| compound | space group | case | functional | surface energy [J/m²] |
|---|---|---|---|---|
| Ba3Te4O11 | P-1 | (10-1) surface | r2SCAN | 0.35 |